C10H13NO4 in P-1 by r2SCAN+rVV10 shifted to the HSE06 gap => direct absorption onset at α = 1 μm⁻¹ 4.73 eV, calculated E_onset − E_g 0.04 eV, direct absorption onset at α = 10 μm⁻¹ 4.74 eV, optical absorption coefficient for vertical transitions at a wavelength of 589 nm 0.00 per μm, ideal solar cell efficiency η (thickness L = 0.5 μm, direct absorption) 0.0 %
strontium zirconate in Imma by r2SCAN shifted to the HSE06 gap => direct absorption onset at α = 1 μm⁻¹ 5.48 eV, calculated E_onset − E_g 0.34 eV, direct absorption onset at α = 10 μm⁻¹ 5.79 eV, optical absorption coefficient for vertical transitions at a wavelength of 589 nm 0.00 per μm, ideal solar cell efficiency η (thickness L = 0.5 μm, direct absorption) 0.0 %